Computed values

dielectric-dependent range-separated hybrid r2SCAN predicts that substitutional defect Cr_Mo in an unsupported 2H-MoTe<sub>2</sub> sheet one monolayer thick has a ground-state charge for electron chemical potential at midgap of 0.00 e, an upper end of the range of stable charges of 1 e and a lowest accessible stable charge state q of -1 e.
dielectric-dependent range-separated hybrid r2SCAN gives a vacancy of S beside a vacancy of S across the layer in free-standing monolayer 2H-WS2 a ground-state charge for electron chemical potential at midgap of 0.00 e, an upper end of the range of stable charges of 0.00 e and a lowest accessible stable charge state q of -1 e.